At the transition-state theory on optB88-vdW//r2SCAN+rVV10 level, MoF6 adsorbed on a full inhibitor layer of trimethoxy(propyl)silane (bound by Si(nPr)(OMe)3 → SiC5H13O2* + CH2O* + ½ H2; 2.0 per nm²) on bare W(110) (1.48 nm² cell) (remark: not checked against measurements; the adsorbed precursor is ionized, so this holds only at about one per cell; with estimated vibrations) shows an Arrhenius E$_{des}$ for intact molecular desorption at 400 °C of 2.07 eV, a log10[k$_{des}$,mol (s⁻¹)] at 250 °C of -4.6, a log10[k$_{des}$,mol (s⁻¹)] at 400 °C of -0.2 and a log10[k$_{des}$,mol (s⁻¹)] at 550 °C of 2.6.
At the DD-PBE0 on HSE06 geometries level, Mg on Si's site next to O on N's site in β-Si3N4 (P63/m) (charge +1, spin 1, on the N site with 3 Si at a mean 1.74 Å, about C1 symmetry, nucleus: Mg with 3 N at 1.90 to 2.01 Å and 1 O at 1.94 Å, part of the defect, 1.97 Å from the atom with the most spin) (remark: the isotropic part lacks core polarization) shows an isotropic part of the ²⁵Mg hyperfine tensor of 3.26 MHz and an axial component b of the ²⁵Mg hyperfine tensor (A$_∥$ = A$_{iso}$ + 2b) of -0.08 MHz.
According to transition-state theory on rev-vdW-DF2//r2SCAN+rVV10, the reaction O-[C4H12NSi]* + MoCl5 → O-MoCl4* + [C4H12NSi]Cl at a full inhibitor layer of bis(dimethylamino)dimethylsilane (bound by SiMe2(NMe2)2 + H* → SiC4H12N* + C2H7N; 2.1 per nm²), less one molecule per cell, on a-SiO$_2$ (4.1 OH/nm²) (in-plane cell area 1.45 nm², pressure of the gas 10 Pa) (remark: not checked against measurements; one patch of a glass that a learned potential made; the reference layer relaxed to a lower form; the slab has a lower form; with estimated vibrations) has a log10 of net reaction events per site per second at 250 °C, disregarding competing reactions of -15.7, a log10 of net reaction events per site per second at 400 °C, disregarding competing reactions of -12.3 and a log10 of net reaction events per site per second at 550 °C, disregarding competing reactions of -10.1.
At the HSE06 on r2SCAN geometries level, a Ga atom (bonded to 4 O; 3.69 Å from the defect) at an O vacancy holding two H (charge 0; as two H on metals; the missing O was bonded to 1 In, 1 Ga and 2 Zn; nearest metals Zn at 2.0 Å, Zn at 2.0 Å, Ga at 2.5 Å, In at 2.8 Å and Zn at 3.1 Å) in a-InGaZnO (In:Ga:Zn = 2:1:2) (remark: such values missed their lab check; a learned potential made the glass; includes a lasting rearrangement of the glass) shows a gallium-71 quadrupolar coupling C_Q of -23.0 MHz.